[DFT (PBEsol)] CuAl in C2/m, randomly distributed Al vacancies, Al-site fraction 24%, overall site fraction 12.0/100 (remark: the lattice partly rebuilt itself on relaxing; a cell changed shape, which a film might not allow; not fully relaxed): typical distance from Al to the nearest Al = 2.72 Å, typical distance from Al to the nearest Cu = 2.44 Å, typical distance from Cu to the nearest Cu = 2.46 Å
[DFT (PBEsol)] NiAl in Pm-3m, antisite mixing between the sublattices, chemical long-range order 0.75 on a scale from 0 for random to 1 for ordered: typical distance from Al to the nearest Al = 2.65 Å, typical distance from Al to the nearest Ni = 2.40 Å, typical distance from Ni to the nearest Ni = 2.56 Å
[DFT (PBEsol)] TiAl in P4/mmm, Ti randomly substituted for Al, Al-site fraction 6%, overall site fraction 2.9/100: typical distance from Al to the nearest Al = 2.80 Å, typical distance from Al to the nearest Ti = 2.80 Å, typical distance from Ti to the nearest Ti = 2.79 Å
[DFT (PBEsol)] HfAl in Cmcm, antisite mixing between the sublattices, chemical long-range order 0.00 on a scale from 0 for random to 1 for ordered (remark: the lattice partly rebuilt itself on relaxing; a cell changed shape, which a film might not allow): typical distance from Al to the nearest Al = 2.68 Å, typical distance from Al to the nearest Hf = 2.82 Å, typical distance from Hf to the nearest Hf = 2.93 Å
[DFT (PBEsol)] Mo3Al in Pm-3n, randomly placed Mo vacancies, 12.0 per 100 lattice sites, or 16% of the Mo sites: typical distance from Al to the nearest Al = 4.03 Å, typical distance from Al to the nearest Mo = 2.65 Å, typical distance from Mo to the nearest Mo = 2.43 Å
[DFT (PBEsol)] Rh in Fm-3m, Al randomly substituted for Rh, defect-to-lattice-site ratio 5.8:100: typical distance from Al to the nearest Al = 3.44 Å, typical distance from Al to the nearest Rh = 2.64 Å, typical distance from Rh to the nearest Rh = 2.65 Å
[DFT (PBEsol)] RuAl in amorphous form, quenched from the melt (remark: one sample is partly crystalline; a learned potential made the glass): typical distance from Al to the nearest Al = 2.64 Å, typical distance from Al to the nearest Ru = 2.48 Å, typical distance from Ru to the nearest Ru = 2.60 Å
[DFT (PBEsol)] HfN in Fm-3m, Al randomly substituted for Hf, Hf-site fraction 6%, overall site fraction 2.9/100: typical distance from Al to the nearest Al = 4.77 Å, typical distance from Al to the nearest Hf = 3.14 Å, typical distance from Al to the nearest N = 2.10 Å, typical distance from Hf to the nearest Hf = 3.15 Å, typical distance from Hf to the nearest N = 2.23 Å, typical distance from N to the nearest N = 3.15 Å